Calculated properties

| crystal | space group | case | theory | remark | result |
|---|---|---|---|---|---|
| gaseous GeMe2(OH)2⁺ | - | doublet, cation of: dihydroxydimethylgermane | ωB97X-D3(BJ) | - | stockholder (Hirshfeld) charge on Ge 0.67 e; min. Hirshfeld charge per Me ligand 0.14 e; maximum Hirshfeld charge on a single methyl ligand 0.31 e; Hirshfeld partial charge of each hydroxide ligand -0.05 e; spin population (Hirshfeld) of the germanium atom 0.12; lowest net spin Nα − Nβ on one Me ligand (Hirshfeld partitioning) 0.09 |
| amorphous In-Ga-Zn oxide (In:Ga:Zn = 1:3:6) | - | O atom (neighbours Zn at 1.91 Å (which has 4 O), Zn at 1.97 Å (4 O), Ga at 2.00 Å (5 O), Zn at 2.35 Å (5 O); 2.4 Å from the defect) at interstitial H (charge 0; as H on metal; nearest metals Ga at 1.8 Å, Ga at 2.5 Å, Zn at 2.7 Å, Zn at 3.1 Å and Zn at 3.3 Å) | LAK on r²SCAN geometries | a learned potential made the glass; this form is never the stable one in HSE06 | isotropic ¹⁷O hyperfine constant a_iso -23.0 MHz; smallest-magnitude principal value of the ¹⁷O hyperfine tensor 1.6 MHz; ¹⁷O hyperfine coupling Ayy (intermediate-magnitude principal value) 1.9 MHz; principal value of A(¹⁷O) with the largest magnitude -72.6 MHz |
| clean W(110) surface | - | reaction Hf(OiPr)4 → Hf(OiPr)3* + OiPr* (Hf(OiPr)4 = tetraisopropoxohafnium), 1.48 nm² cell, gas at 10 Pa | transition-state theory on r²SCAN+rVV10 | this method missed its lab check on sticking probabilities; a lower path may exist | log10(ν / s⁻¹) of the reaction out of the adsorbed state at 250 °C 13.4; log10 of the rate constant from the adsorbed state in s⁻¹ at 250 °C 8.4 |
| Ta | Im-3m | Mo solute–vacancy exchange jump into a neighboring Ta site, 2.86 Å jump with fractional vector 0.5, 0.5, 0.5 | GGA-PBEsol | not checked against measurements | migration barrier 0.91 eV |
| AlCl3 on Ir(111) | - | - | rev-vdW-DF2 | - | ΔZPE of adsorption 0.02 eV; sum of net atomic Bader charges over the adsorbate 0.28 e; change in work function due to adsorption of one adsorbate per 1.03 nm² 0.26 eV; highest unscaled harmonic adsorbate frequency ω_max 525 1/cm |
| Ge(001)-(2×1) with no spectator adsorbates around the reaction site | - | reaction BH2* → BH* + H* (decomposition of an adsorbed fragment; the group's H moves to a surface Ge atom that is three or more bonds from its site, and its B atom bonds to a surface Ge atom that is two bonds from its site) at the two atoms of one dimer (Ge-BH2 and Ge-H), 2.56 nm² cell | transition-state theory on HSE06-D3(BJ)//r²SCAN+rVV10 | r2SCAN+rVV10 missed its lab check on barriers; a state with two lone dangling bonds may have a lower, spin-polarized form; the surface rearranged as it relaxed | common logarithm of the reaction rate constant over the barrier (s⁻¹) at T = 300 °C -4.7; common logarithm of the reaction rate constant over the barrier (s⁻¹) at T = 400 °C -2.0; common logarithm of the reaction rate constant over the barrier (s⁻¹) at T = 500 °C 0.0 |
| [In(C2O4)(H2O)4]⁺ cation in water | - | octahedral, singlet, ligand bound by 2 carboxyl O; ligand, in any protonation state: oxalate | ωB97M-V/SMD//B3LYP-D4 with no outer waters | - | intrinsic atomic orbital (IAO) charge of the In atom 1.71 e; intrinsic atomic orbital charge on the oxalate ligand -1.47 e; average net charge per water ligand from IAO population analysis 0.19 e; max q_IAO(H) 0.450 e |
| splitting of adsorbed TiCl4 into adsorbed TiCl3 and one chlorine adatom on the silicon-terminated (210) face of TiSi (axis lengths b < c < a) | - | - | harmonic transition-state theory on optB88-vdW//rev-vdW-DF2 | the same calculation in rev-vdW-DF2 missed its lab check on barriers | base-10 logarithm of the forward reaction rate constant in s⁻¹ at 200 °C 9.9; base-10 logarithm of the forward reaction rate constant in s⁻¹ at 300 °C 10.4; base-10 logarithm of the forward reaction rate constant in s⁻¹ at 400 °C 10.8; 300 °C reverse rate constant per site at unit coverages, log10(k/s⁻¹) 8.4; log10 of the reactive sticking coefficient at 300 °C 0.0 |